ZnTe in F-43m, interstitial Cl by hybrid DFT (HSE06) => shortest Cl–Zn separation, defect charge +1 2.30 angstrom
ZnO, Cl_O by DFT (r2SCAN) => shortest Cl–Zn separation, defect charge +1 2.35 angstrom, displacement of Cl from the lattice site in charge state +1 0.03 angstrom